Simulation summary

At the r²SCAN shifted to the HSE06 gap level, B1 K1 Li2 N2 (I4/mmm) shows a direct-transition absorption onset at α = 1 × 10⁴ cm⁻¹ of 5.18 eV, a computed optical absorption onset relative to E<sub>g</sub> of 0.75 eV, a direct-transition absorption onset at α = 10 × 10⁴ cm⁻¹ of 5.91 eV, an optical absorption coefficient for vertical transitions at a wavelength of 589 nm of 0.00 per μm and a theoretical maximum power conversion efficiency of a 0.5 μm thick solar cell from direct absorption of 0.0 %.